Computed values

Crystal  Space group  Case  Method  Electron work function [eV]  experiment
Au2 Ca5 Tl4  Pbam  (401)-oriented surface  DFT (r2SCAN)  3.14  -
Co1 Re3  P63/mmc  (30-31)-oriented surface  DFT (r2SCAN)  5.03  -
C49 TiSi2  -  (111)-oriented surface  DFT-PBEsol  4.32  TiSi2 (Fddd): work function = 4 eV
Hf2 N3 Y2  C2/m  (201)-oriented surface  DFT (r2SCAN)  3.24  -
Be1 Co2 Fe1 Si2  Cmmm  (131)-oriented surface  DFT (r2SCAN)  4.96  -
C2 Hf1 Ta2  Fddd  (311)-oriented surface  DFT (r2SCAN)  3.65  -
full-Heusler Rh2TiSn  -  (331)-oriented surface  DFT (r2SCAN)  3.92  -
Cu5Si  P-62m  (10-10) surface  DFT (r2SCAN)  4.71  -
AcGe3  I4/mmm  (100) surface  DFT (r2SCAN)  3.93  -
NiPtZn2  P4/mmm  (102) surface, no spin  DFT (r2SCAN)  4.95  -
Ge1 Ni4 Si1  Pnma  (001)-oriented surface, spin polarisation off  DFT (r2SCAN)  4.77  -
Al2 Ga1 Zr1  I4/mmm  (101)-oriented surface  DFT (r2SCAN)  4.50  -